Computed values

Formula	Space group	System	Method	Result	experiment
InTi₄N₅	P3̄m1	-	r2SCAN meta-GGA	mass per unit volume 5.93 g cm⁻³; ΔE vs. competing phases 164 meV/atom; crystal binding energy relative to isolated atoms 5.94 eV atom⁻¹; electronic density of states at the Fermi level N(EF) 0.35 per eV per atom	-
CuWF₈	P1̄	-	r2SCAN+rVV10	mass per unit volume 5.01 g cm⁻³; ΔE vs. competing phases 25 meV/atom; crystal binding energy relative to isolated atoms 4.53 eV atom⁻¹	-
V6Fe12Ga5Ge	Cmmm	-	r2SCAN meta-GGA	mass per unit volume 7.99 g cm⁻³; ΔE vs. competing phases 34 meV/atom; crystal binding energy relative to isolated atoms 4.42 eV atom⁻¹; electronic density of states at the Fermi level N(EF) 0.37 per eV per atom	-
CuHgO2	C2/m	-	r2SCAN+U	mass per unit volume 8.87 g cm⁻³; ΔE vs. competing phases 30 meV/atom	-
AlGe₅	Pmma	-	r2SCAN meta-GGA	mass per unit volume 4.96 g cm⁻³; ΔE vs. competing phases 19 meV/atom; crystal binding energy relative to isolated atoms 3.81 eV atom⁻¹; electronic density of states at the Fermi level N(EF) 0.08 per eV per atom	-
HfNi₂N	P2/c	-	r2SCAN meta-GGA	mass per unit volume 11.39 g cm⁻³; ΔE vs. competing phases 49 meV/atom; crystal binding energy relative to isolated atoms 6.04 eV atom⁻¹; electronic density of states at the Fermi level N(EF) 0.73 per eV per atom	-
NiAs₂S₄	C2/m	-	r2SCAN+rVV10	mass per unit volume 3.94 g cm⁻³; ΔE vs. competing phases 54 meV/atom; crystal binding energy relative to isolated atoms 3.57 eV atom⁻¹	-
Th₅Co₂Pd₁₃	C2/m	-	r2SCAN meta-GGA	mass per unit volume 12.32 g cm⁻³; ΔE vs. competing phases 75 meV/atom; crystal binding energy relative to isolated atoms 5.39 eV atom⁻¹; electronic density of states at the Fermi level N(EF) 0.14 per eV per atom	-
MgS	I4/mcm	-	r2SCAN meta-GGA	mass per unit volume 1.98 g cm⁻³; ΔE vs. competing phases 110 meV/atom; crystal binding energy relative to isolated atoms 3.90 eV atom⁻¹	MgS (Fm-3m): cohesive energy = 185 kcal/mol, or 4.01 eV per atom (six-coordinate structure); MgS (cubic, Fm-3m): density = 2.68 g/cm³ (298 K)
TcNiSi₂	P4/mmm	-	r2SCAN meta-GGA	mass per unit volume 7.34 g cm⁻³; ΔE vs. competing phases 89 meV/atom; crystal binding energy relative to isolated atoms 5.52 eV atom⁻¹; electronic density of states at the Fermi level N(EF) 0.35 per eV per atom	-
Bi₂CuAlS₅	Pnma	-	r2SCAN+rVV10	mass per unit volume 5.65 g cm⁻³; ΔE vs. competing phases 25 meV/atom; crystal binding energy relative to isolated atoms 3.81 eV atom⁻¹	-
Sc2ZrO5	P-1	no spin	r2SCAN meta-GGA	mass per unit volume 4.37 g cm⁻³; crystal binding energy relative to isolated atoms 7.25 eV atom⁻¹	-